Relaxed structures from a DFT study of a free-standing (110) film of 12 cation layers cut from anatase (I41/amd) TiO2; with 1 HF taken up on each face per 25 Å² cell

They can include metastable forms, forms that only their symmetry keeps from distorting, and reference structures, such as a clean host or a free molecule. Many lattices were held, and may come from another functional. Learned potentials proposed many of the starting structures, and made any amorphous part.

A film (2 F, 2 H, 24 O and 12 Ti atoms), relaxed in r2SCAN+rVV10:
40
Lattice="5.3382 0 0 2.6691 4.7649 0 0 0 32" pbc="T T F"
F 5.183 4.739 7.007
O 2.617 1.946 8.783
H 1.708 2.347 8.762
O 5.489 2.807 8.846
Ti 5.357 4.674 8.76
O 4.135 0.372 9.863
Ti 4.093 2.374 9.949
O 3.939 4.382 9.901
O 5.288 1.951 11.409
O 2.697 2.788 11.365
Ti 2.663 4.733 11.364
O 1.368 0.37 12.628
Ti 1.358 2.358 12.641
O 6.644 4.356 12.628
O 2.665 1.959 14.012
O 5.373 2.768 14.032
Ti 5.341 4.739 14.019
O 4.021 0.379 15.319
Ti 4.014 2.358 15.315
O 3.989 4.347 15.312
O 5.323 1.965 16.69
O 2.686 2.762 16.681
Ti 2.68 4.741 16.685
O 1.369 0.387 17.969
Ti 1.336 2.357 17.981
O 6.669 4.342 17.989
O 2.64 1.975 19.372
O 5.372 2.755 19.374
Ti 5.362 4.742 19.36
O 4.032 0.409 20.637
Ti 3.995 2.354 20.637
O 3.952 4.336 20.591
O 5.271 2.004 22.102
O 2.798 2.76 22.137
Ti 2.757 4.76 22.052
O 1.487 0.43 23.153
Ti 1.351 2.295 23.24
O 6.621 4.333 23.22
H 5.712 4.734 23.24
F 6.516 2.36 24.993
